c-BAs, As-As pair (As$_\text{B}$–As$_\text{B}$), in the q = 0 charge state
functional: r²SCAN
remark: such values missed their lab check; one k-point can split like atoms by about 0.3 eV
initial-state As 3d BE shift vs. pristine bulk (one atom, 3.8 Å from defect center): -0.11 eV